We ran PBEsol on HSE06 geometries on a vacancy–Sn defect pair (V(Ga)–Sn(Ga)) in GaAs (charge 0, spin 1, about Cs symmetry, nucleus: As with 3 Ga at 2.44 to 2.46 Å, 3.71 Å from the atom with the most spin, mean of 2 alike) (remark: probably depends on the cell's size; the isotropic part lacks core polarization; in a test radical the isotropic part was over 25% off the all-electron value) and found that its ⁷⁵As isotropic hyperfine coupling constant a_iso is 137 MHz and its ⁷⁵As anisotropic HFCC (A∥ − A_iso)/2 is 34.7 MHz.